unimolecular rate theory on CCSD(T)//PBE0-D3(BJ) run on gaseous CH3C(CH3)NCHCH2, 10 Pa in 100 Pa of N2 (remark: the same calculation in ωB97M-V missed its lab check on main-group rates; faster routes may be missing) finished: log10 of an upper bound on the total one-step unimolecular decomposition rate in s⁻¹ (100 °C) = -31.3, log10 of an upper bound on the total one-step unimolecular decomposition rate in s⁻¹ (200 °C) = -20.5, log10 of an upper bound on the total one-step unimolecular decomposition rate in s⁻¹ (300 °C) = -13.5, log10 of an upper bound on the total one-step unimolecular decomposition rate in s⁻¹ (400 °C) = -8.6, temperature at which an upper bound on the total one-step unimolecular decomposition rate reaches 0.01 s⁻¹ = 605 °C
unimolecular rate theory on r2SCAN-D4//PBE0-D3(BJ) run on gaseous CH2CNCCH, 10 Pa in 100 Pa of N2 (remark: the same calculation in ωB97M-V missed its lab check on main-group rates; faster routes may be missing) finished: log10 of an upper bound on the total one-step unimolecular decomposition rate in s⁻¹ (100 °C) = -31.2, log10 of an upper bound on the total one-step unimolecular decomposition rate in s⁻¹ (200 °C) = -20.8, log10 of an upper bound on the total one-step unimolecular decomposition rate in s⁻¹ (300 °C) = -14.1, log10 of an upper bound on the total one-step unimolecular decomposition rate in s⁻¹ (400 °C) = -9.6, temperature at which an upper bound on the total one-step unimolecular decomposition rate reaches 0.01 s⁻¹ = 700 °C